DFT results

orthorhombic InPbS4Sc [Pnma]
functional: r²SCAN+rVV10
magnetic moment per atom: 0.0 μ_B/atom

TlReO4 [P213]
functional: r2SCAN
magnetic moment per atom: 0.0 μ_B/atom

rhombohedral Al4Li2Sr [R-3m]
functional: r2SCAN
magnetic moment per atom: 0.0 μ_B/atom

orthorhombic InPb2S4Tl [Cmmm]
functional: r²SCAN+rVV10
magnetic moment per atom: 0.0 μ_B/atom

HgMnBr4 [R-3m]
functional: r²SCAN+U+rVV10
remark: the magnetic order is undecided
magnetic moment per atom: 0.8 μ_B/atom

FeO2 [Ima2]
functional: r2SCAN
magnetic moment per atom: 0.0 μ_B/atom

orthorhombic B4GeO7 [Pmn2_1]
functional: r2SCAN
magnetic moment per atom: 0.0 μ_B/atom

hexagonal KRbSe [P-62m]
functional: r²SCAN+rVV10
magnetic moment per atom: 0.0 μ_B/atom

KMg2Zn2P3 [R-3m]
functional: r2SCAN
magnetic moment per atom: 0.0 μ_B/atom

trigonal LuS2Sc [P-3m1]
functional: r2SCAN
magnetic moment per atom: 0.0 μ_B/atom

orthorhombic AlBrTe [Pca2_1]
functional: r²SCAN+rVV10
magnetic moment per atom: 0.0 μ_B/atom

hexagonal GaSe [P-6m2]
functional: HSE06
magnetic moment per atom: 0.0 μ_B/atom